Calculated properties

The N_{As}–Se_{As} center in zinc-blende GaAs (charge +1, atom: Se with 4 Ga at 2.54 to 2.65 Å, part of the defect) was studied in r2SCAN ΔSCF (remark: such values missed their lab check, which had only other elements; one k-point can split like atoms by about 0.3 eV), where its Se 3d binding energy minus that of selenium substituting for arsenic in charge state +1 equals -0.09 eV, its initial-state contribution to the Se 3d core-level shift relative to substitutional Se on the As site in charge state +1 equals -0.07 eV and its Se 3d XPS shift due to final-state effects (referenced to selenium substituting for arsenic in the +1 charge state) equals -0.02 eV.
Within r2SCAN ΔSCF, N on Se's site in zinc-blende ZnSe (space group F-43m) (charge -1, atom: Se with 4 Zn at 2.44 to 2.55 Å, 3.9 Å from the defect) (remark: such values missed their lab check, which had only other elements) is found to have a Se 3d core-electron binding energy shift (ΔCEBE) relative to the pristine lattice of -0.42 eV, an initial-state contribution to the Se 3d core-level shift relative to the perfect crystal of -0.40 eV and a screening contribution to the Se 3d binding-energy shift with respect to the pristine crystal of -0.02 eV.
Within PBEsol ΔSCF on r2SCAN geometries, the P_{In}–Se_{P} center in cubic InP (space group F-43m) (charge +1, atom: Se with 3 In at 2.61 to 2.62 Å and 1 P at 3.12 Å, part of the defect) (remark: such values missed their lab check, which had only other elements; one k-point can split like atoms by about 0.3 eV) is found to have a Se 3d binding energy minus that of selenium substituting for phosphorus in charge state +1 of -0.74 eV.